{"formula": "AlN (wurtzite), In content 4.17% and Lu content 4.17% of cation sites", "case": "stress-free, one Al44In2Lu2N48 SQS, homogeneous ferroelectric reversal along the path through the layered-hexagonal nonpolar reference", "xc": "HSE06 on r²SCAN+rVV10 geometries", "computed electronic band gap (at the transition state) [eV]": 4.05}
{"formula": "the reaction Pt(CH3)2(CO)2* → Pt(CH3)2(CO)* + CO* on Si-terminated PtSi(011) (axes b < a < c) precovered with 5.7 I per nm²", "case": "1.58 nm² cell", "xc": "harmonic transition-state theory on r²SCAN+rVV10//rev-vdW-DF2", "remark": "the same calculation in rev-vdW-DF2 missed its lab check on clean surfaces' barriers; the surface itself rearranges; the barrier may be too high, as the path starts above the reactants' lowest state; no saddle was found on the path; may be too fast, as any rise to the separated fragments isn't counted", "log10 kf(200 °C) in s⁻¹": 4.3, "log10 kf(300 °C) in s⁻¹": 6.2, "log10 kf(400 °C) in s⁻¹": 7.5}
{"formula": "3 H added to a Ga vacancy near the interface of a-Al2O3 deposited on a-InGaZnO4", "case": "2.2 Å deep in a-InGaZnO4, measured from interface 1", "xc": "HSE06 hybrid DFT", "remark": "one site in one model; includes a wider rearrangement of the stack; an unsure charge correction; not checked against measurements", "binding energy of 3 H relative to free atoms (positive = bound), with the Fermi level at the valence band maximum of amorphous InGaZnO4 [eV]": 13.94}
{"formula": "CdSe", "sg": "P63mc", "case": "Na on Cd's site at the I2 stacking fault on (0001), charge -1", "xc": "PBEsol on rescaled r²SCAN geometries (VASP)", "remark": "not checked against measurements; uncertain by about 0.01 eV from the potential step across the fault", "dopant segregation energy at the site closest to the fault plane, taken from the side of the polar fault with the lower dopant energy, negative values meaning segregation is favored [eV]": 0.036, "dopant segregation energy at the most favorable site near the fault, taken from the side of the polar fault with the lower dopant energy, negative values meaning segregation is favored [eV]": 0.007}
{"formula": "BN", "sg": "P63/mmc", "case": "cleavage on the (10-10) plane, layered hexagonal structure, cut between atomic planes 1.44 Å apart, with B and N outermost on both sides", "xc": "optB88-vdW on rescaled r²SCAN+rVV10 geometries", "remark": "not checked against measurements; the clean faces are a reconstruction, which may need heat to form; may depend on the slab's thickness; the slab may have begun to change phase, so it may depend on the thickness", "relaxed work of separation W_sep in the 1×1 surface cell (both surfaces combined) [J/m²]": 4.04}
{"formula": "a single Bi adatom at a close-packed step of Mo(110)", "xc": "transition-state theory on PBEsol with r²SCAN+rVV10's prefactor", "remark": "the same calculation in r2SCAN+rVV10 missed its lab check on barriers", "rate constant k(25 °C) per path for hops along the step's lower edge [s⁻¹]": 150000, "rate constant k(100 °C) per path for hops along the step's lower edge [s⁻¹]": 3.7e+06, "rate constant k(250 °C) per path for hops along the step's lower edge [s⁻¹]": 1.4e+08, "rate constant k(400 °C) per path for hops along the step's lower edge [s⁻¹]": 1.1e+09}
{"formula": "wurtzite gallium mononitride", "sg": "#186", "case": "In_Ga-Ca_Ga associate, charge +1, spin 1, about Cs symmetry, nucleus: Ga with 4 N at 1.93 to 1.96 Å, 1.96 Å from the atom with the most spin, mean of 2 alike", "xc": "DD-PBE0 on HSE06 geometries", "nuclear quadrupole coupling constant (NQCC) of gallium-69 [MHz]": 20.8, "atomic spin population (Voronoi partitioning) [electrons]": -0.007}
{"formula": "non-crystalline In–Ga–Zn oxide with [In]:[Ga]:[Zn] = 1:1:2", "case": "O atom (bonded to 1 Ga and 2 Zn at 1.82 to 1.93 Å), pristine, quenched model 7", "xc": "HSE06 on r²SCAN geometries", "remark": "such values missed their lab check; a learned potential made the glass", "C_Q (e²qQ/h) of ¹⁷O [MHz]": 5.35}
{"formula": "reaction WO2Cl2(g) + 1/4 (CH3)3CNH2(g) → W(s) + CO2(g) + 2 HCl(g) + 1/4 NH3(g)", "xc": "RPBE//rev-vdW-DF2", "remark": "this method missed its lab check, putting depositions too far uphill", "reaction energy without zero-point or thermal corrections [eV]": 2.18, "thermodynamic driving force as ΔG of reaction at 200 °C, each gas at 1 bar [eV]": 0.80, "thermodynamic driving force as ΔG of reaction at 300 °C, each gas at 1 bar [eV]": 0.55, "thermodynamic driving force as ΔG of reaction at 400 °C, each gas at 1 bar [eV]": 0.30}
{"formula": "near-interface V_O, amorphous Al2O3 on 1L WSe2", "case": "interface 2, depth 5.5 Å into a-Al2O3, 3 aluminum neighbors", "xc": "HSE06+D3(BJ)", "remark": "one site in one model; a metastable level; this method missed its lab check; includes rebonding", "configuration coordinate displacement ΔQ for the +1/0 transition [amu^½ Å]": 7.3}
{"formula": "Cu (copper)", "sg": "#225", "case": "decohesion at a (111) layer of tin atoms substituting for copper, 1 Sn per 9 primitive in-plane unit cells (planar density 2.01 × 10¹⁴ cm⁻²), electrically neutral cell, fracture plane between layers initially 2.06 Å apart", "xc": "r2SCAN meta-GGA", "remark": "not checked against measurements", "ideal work of separation to form two relaxed surfaces [J/m²]": 2.64}
{"formula": "non-crystalline In–Ga–Zn oxide with [In]:[Ga]:[Zn] = 2:3:1", "case": "O atom (bonded to 2 In and 2 Ga at 1.88 to 2.61 Å), pristine, quenched model 7", "xc": "HSE06 on r²SCAN geometries", "remark": "such values missed their lab check; a learned potential made the glass", "C_Q (e²qQ/h) of ¹⁷O [MHz]": 4.74}
{"formula": "F⁻-mediated splitting of AlF2(H2O)-OAl(OH)2(H2O) (Al2O3 model cluster) at its Al–O bond under aqueous conditions", "case": "1 M etchant, 3 more waters treated explicitly, bond from the metal to the incoming group forms first", "xc": "ωB97M-V/SMD//B3LYP-D4", "remark": "this method missed its lab check; includes the metal's uptake of water; the metal may hold too few waters; forms with a further bridge, which can be much lower, were left out", "free energy of the pre-reaction complex with respect to the isolated reactants at 25 °C [kJ mol⁻¹]": -25.3, "Gibbs free energy of the product complex relative to the separated reactants at 25 °C [kJ mol⁻¹]": -41.3}
{"formula": "amorphous In-Ga-Zn oxide (In:Ga:Zn = 2:1:3)", "case": "O atom (of a hydroxyl; neighbours Zn at 1.97 Å (which has 4 O), Zn at 1.97 Å (4 O), Zn at 2.10 Å (4 O); H at 0.986 Å; 0.99 Å from the defect) at interstitial H (charge +1; as a hydroxyl; nearest metals Zn at 2.4 Å, Zn at 2.5 Å, Zn at 2.6 Å, Ga at 2.9 Å and Zn at 3.2 Å)", "xc": "r2SCAN meta-GGA", "remark": "such values missed their lab check; a learned potential made the glass; includes a lasting rearrangement of the glass", "C_Q (e²qQ/h) of ¹⁷O [MHz]": -5.07, "asymmetry ηQ of the quadrupole coupling tensor": 0.51}
{"formula": "GaAs (F-43m) with B on 1.56% of the Ga sites (3.4×10²⁰ cm⁻³)", "case": "periodic array of neutral dopants, at the undoped r2SCAN lattice, no spin-orbit coupling", "xc": "TASK on r²SCAN geometries", "remark": "not checked against measurements", "energy shift on doping of the lowest component of the split conduction band minimum [eV]": -0.080, "fraction of conduction-band-edge spectral weight in the lowest of the split levels [%]": 89, "energy shift on doping of the second-lowest component of the split conduction band minimum [eV]": 0.263, "Bloch spectral weight of the next-to-lowest level of the split CB edge [%]": 9}
{"formula": "substitutional Pt on the Si site 4.5 Å below the Mo/Si-terminated (110) surface of tetragonal MoSi2", "xc": "rev-vdW-DF2", "remark": "this method missed its lab check on pure metals", "Pt_Si defect formation energy with chemical potentials from solid Pt and solid Si [eV]": 2.23}
{"formula": "Si-C cleavage by OH⁻(aq) in SiF3-CH2Si(OH)3 (cluster model for SiC or SiCO)", "case": "3 additional explicit water molecules, 1 M etchant, associative pathway, not the lowest path found", "xc": "r²SCAN-D4/SMD//B3LYP-D4", "remark": "this method missed its lab check", "Δ‡G at 25 °C (greatest increase from the reactants or any preceding local minimum) [kJ mol⁻¹]": 128.7}
{"formula": "wurtzite AlN", "sg": "P63mc", "case": "C on N's site next to C on N's site, charge -1, spin 1/2, about Cs symmetry, nucleus: N with 4 Al at 1.88 to 1.92 Å, 3.08 Å from the atom with the most spin, mean of 2 alike", "xc": "r²SCAN on HSE06 geometries", "remark": "in a test radical the isotropic part was over 25% off the all-electron value", "isotropic hyperfine parameter A_iso of ¹⁴N [MHz]": 4.43, "axial part b of the ¹⁴N hyperfine interaction (A∥ = a_iso + 2b) [MHz]": 1.39}
{"formula": "indium gallium oxide (amorphous, 3 In per 1 Ga)", "case": "O atom (bonded to 3 In and 1 Ga; 3.86 Å from the defect) at an O vacancy (charge +2; the missing O was bonded to 2 In and 1 Ga; nearest metals Ga at 2.1 Å, In at 2.5 Å, In at 2.7 Å, In at 3.1 Å and In at 3.2 Å)", "xc": "r2SCAN meta-GGA", "remark": "such values missed their lab check; a learned potential made the glass; the sign means little, as η is near 1", "C_Q (e²qQ/h) of ¹⁷O [MHz]": 2.58, "asymmetry ηQ of the quadrupole coupling tensor": 0.93}
{"formula": "gas-phase ion-pair formation e⁻ + As(NH2)(OtBu)2 → As(OtBu)2⁺ + NH2⁻ + e⁻", "xc": "B2GP-PLYP-D3(BJ)//ωB97X-D3(BJ)", "remark": "not checked against measurements", "thermodynamic energy threshold E_thr at 0 K [eV]": 8.66}
{"formula": "MoC (molybdenum monocarbide)", "sg": "#187", "case": "Ga_i", "xc": "r2SCAN meta-GGA", "remark": "not checked against measurements", "heat of solution of Ga from bulk gallium [eV]": 6.99}
{"formula": "wurtzite GaN with Mg on 6.25% of the cation sites and W on 2.08% of the cation sites", "case": "stress-free, one quasi-random Ga44Mg3WN48 cell, uniform polarization reversal through the layered hexagonal structure", "xc": "HSE06 on r²SCAN+rVV10 geometries", "computed electronic band gap (at the transition state) [eV]": 2.40}
{"formula": "SiO2 on Si0.75Ge0.25(110) coherently strained to Si", "case": "Si dangling bond (backed by three Si, a centre of the Pb family) near the interface, 0.9 Å into the Si0.75Ge0.25 from interface 1, total charge 0, reaction: Si• + H2S → Si-SH + H", "xc": "RPBE", "remark": "one path at one site in one model; the bonds that change differ from those named; the released atom ends up bonded, not free; the products have a lower arrangement; not checked against measurements", "ETS − EFS [eV]": 0.33}
{"formula": "gaseous NiHCl", "case": "name: chlorohydridonickel", "xc": "binary-encounter-Bethe (BEB) theory on G0W0 levels//ωB97X-D3(BJ)", "remark": "not checked against measurements", "100 eV total electron ionisation (EI) cross-section [Å²]": 7.03, "200 eV total electron ionisation (EI) cross-section [Å²]": 6.00, "500 eV total electron ionisation (EI) cross-section [Å²]": 3.87, "1000 eV total electron ionisation (EI) cross-section [Å²]": 2.46}
{"formula": "Si-O bond breaking by acid hydrolysis (H3O⁺, aqueous) in the Si(OH)3-OSi(OH)2F cluster model of SiO2", "case": "plus 3 explicit H2O, etchant conc. 1 M, proceeding associatively", "xc": "ωB97M-V/C-PCM//B3LYP-D4", "remark": "this method missed its lab check; a structure keeps a stray imaginary mode; probably too high, as the hydronium must stay beside the bond", "G(TS3, Si-O breaking + H transfer) − G(separated reactants) at 25 °C [kJ mol⁻¹]": 93.1}
{"formula": "elementary step Si3H8* → SiH3SiHSiH3* + H* on the Si termination of CoSi2(111) at 9.0 nm⁻² Cl precoverage", "case": "cell cross-section 1.12 nm^2", "xc": "r²SCAN+rVV10//rev-vdW-DF2", "remark": "not checked against measurements; the surface itself rearranges; the layer rearranges into a higher form than its reference, and a lower one may exist; may include a further rebuilding of the surface", "reaction energy with each species adsorbed separately [eV]": 0.64}
{"formula": "α-cristobalite SiO2(101) with a single-silanol density of 4.9 nm⁻²", "case": "band of the torsion of OH bonded to Si (mixed with the bend of OH bonded to Al; one mode per cell) at the reacting site before the step Al-O-H* + Hf(NMe2)4 → Al-O-Hf(NMe2)3* + HNMe2 (earlier: AlMe3 monomer binds at O-H and loses Me as CH4, then H2O replaces the grafted group's Me with OH, releasing CH4 (twice)), supercell cross-section 1.6 nm²", "xc": "DFT (PBEsol)", "remark": "not checked against measurements", "IIR per cell (E ⊥ surface) [km/mol]": 45}
{"formula": "amorphous InGaZnO4 with 6.9 OH per nm²", "case": "band of the bend of OH bonded to Mo (mixed with the torsion of OH bonded to Mo; one mode per cell) at the reacting site after the step O-MoO2Cl* + H2O → O-MoO2(OH)* + HCl (earlier: MoO2Cl2 binds at O-H and loses Cl as HCl), 1.2 nm² cell", "xc": "r²SCAN+rVV10", "remark": "such values missed their lab check in r2SCAN+rVV10; one small patch, and a learned potential made the glass; the product may have lower forms", "harmonic normal-mode frequency [cm-1]": 1149}
{"formula": "isolated Sc atom on substrate-free 1H-WSe2 single layer with two side-by-side through-thickness Se divacancies", "xc": "rev-vdW-DF2 on r²SCAN+rVV10 geometries", "remark": "the same calculation in r2SCAN+rVV10 missed its lab check", "E_sheet + E_free atom − E_sheet+atom at the most stable site [eV]": 4.98, "energy at the penetration transition state, referenced to the free atom [eV]": -3.75, "energy of the most strongly bound site measured from the adatom state on the pristine sheet [eV]": -3.49, "ETS for penetration vs. adatom on the pristine sheet [eV]": -2.26}
{"formula": "bare anatase TiO2(101)", "case": "F atom (in C4F6; bonded to C, and to Ti of the surface; F-C 1.38 Å, F-surface Ti 2.46 Å) of reacted hexafluorobutadiene (rearranged), coverage 0.86 per nm²", "xc": "HSE06 ΔSCF on r²SCAN+rVV10 geometries", "remark": "not checked against measurements; other products may be lower", "ΔBE F 1s vs. gaseous C4F6 reference (F bonded to C, r(F–C) 1.31 Å) [eV]": -1.33}
{"formula": "N2 adsorbed on the clean m-HfO2(001) surface", "case": "molecular adsorption, coverage 0.95 nm⁻²", "xc": "HSE06-D3//r²SCAN+rVV10", "remark": "the surface is metastable, as it has a lower form", "E_ads (negative for stable adsorption) [eV]": -0.36}
{"formula": "zirconium interstitial in amorphous Ti35Al15N50", "case": "geometry-optimized from the largest cavities, site average", "xc": "PBEsol on r²SCAN geometries", "remark": "the same calculation in r2SCAN missed its lab check; a learned potential made the glass; an estimate, as the glass settled further at some sites; the glass settled further at some sites; single hops understate the barrier to diffusion", "E_sol(TS) of the lowest-barrier hop, ref. bulk Zr [eV]": 0.31}